According to r2SCAN, rhombohedral PdSr₃NaO₆ (R3̄c) (remark: without LO-TO splitting) has a highest phonon wavenumber at q = 0 (without LO–TO splitting) of 569 1/cm.

At the r2SCAN level, rhombohedral KBe₂BO₃F₂ (R32) (remark: without LO-TO splitting) shows a highest phonon wavenumber at q = 0 (without LO–TO splitting) of 1313 1/cm.

According to r2SCAN, orthorhombic VCdO₃Cl (Pnma) (remark: without LO-TO splitting) has a highest phonon wavenumber at q = 0 (without LO–TO splitting) of 1044 1/cm.

According to r2SCAN+rVV10, cubic TaTl₃S₄ (I4̄3m) (remark: without LO-TO splitting) has a highest phonon wavenumber at q = 0 (without LO–TO splitting) of 428 1/cm.